Simulation summary

Calculations on a Cr atom occupying a Si lattice site ($\mathrm{Cr_{Si}}$) in beta-SiC (3C polytype, charge 0, spin 1, about Td symmetry, nucleus: Cr with 4 C at 1.95 Å, part of the defect and with the most spin) with DD-PBE0 on HSE06 geometries (remark: not checked against measurements) yield a ⁵³Cr quadrupolar coupling constant C$_{Q}$ of 0.00 MHz.